crystal  symmetry  system  functional  remark  ΔEf [eV/atom]
Pt3Pd3Cr2  Fmmm, orthorhombic  -  DFT-LDA  -  -0.1
CdSbO2F  P21/m  sheet, 1 layer  PBEsol+D3(BJ)  doubtful: it includes the strain energy of another functional's geometry  -1.4
Bi2GaZr3Hf3  P-62m, hexagonal  -  PET-OMAD-S (machine-learned potential)  -  -0.4
Ag3Pt2Sc3  P-62m, hexagonal  -  GGA-PBEsol  -  -0.7
CsGaBr4 (cesium tetrabromogallate)  Pnma, orthorhombic  -  r²SCAN+D4  doubtful: it includes the strain energy of another functional's geometry  -1.6
Al2Tl4Ca3  C2/m, monoclinic  -  r²SCAN+rVV10  -  -0.3
VNbY2Se8  I-4, tetragonal  -  DFT-LDA  -  -0.9
ZnSr2P2  Ibam, orthorhombic  -  AM05  doubtful: it includes the strain energy of another functional's geometry  -1.0
CoAu5In4  Cm  -  r²SCAN  -  -0.1
MgSbSe2I  C2/m, monoclinic  -  MACE-MPA-0 (machine-learned potential)  -  -0.8
ordered Mg0.25Zn0.75Rh  R-3m, rhombohedral  -  r²SCAN+rVV10  -  -0.4
BaMgSe2O8  R-3  -  HSE  -  -1.6
ordered Cs0.2Rb0.8I  Immm, orthorhombic  -  GGA-PBEsol  -  -1.7
RuZr6Te2  P-62m, hexagonal  -  rSCAN  doubtful: it includes the strain energy of another functional's geometry  -0.7
α-Cu2BaSe2  -  -  r²SCAN  doubtful: it includes the strain energy of another functional's geometry  -1.0
HfPdSi2  Pmc21  -  r²SCAN  -  -0.4
NiY6SiGe  P-6, hexagonal  -  MACE-MPA-0 (machine-learned potential)  -  -0.5
Ag2TlInS4  I-4  -  GGA-PBEsol  -  -0.3
InPt8  I4/mmm, tetragonal  -  r²SCAN  -  -0.2
cubic double perovskite NbCrSr2O6  -  -  HSE  not the ground state  -3.0
Al3Ni2Pd  P4/mmm, tetragonal  -  DFT-LDA  doubtful: it includes the strain energy of another functional's geometry  -0.8
Zn2AuY3  P-3m1, trigonal  -  r²SCAN+SOC  -  -0.6
Ba2CuPd5O8  P-4m2  -  r²SCAN  doubtful  -1.2
CoSn8  P-62m  -  GGA-PBEsol  -  0.0